{"formula": "pristine Cu(111)", "case": "ordered monolayer of the carboxylic acid C13H10O2 (R-COOH → RCOO* + ½ H2, R = biphenyl-4-yl), 4.55 molecules per nm², 2 per cell", "xc": "optB88-vdW on rev-vdW-DF2 geometries", "remark": "this kind of calculation missed its lab check; such changes were mostly too negative; noisy by about 0.05 eV", "work function difference (coated minus uncoated) [eV]": -1.31}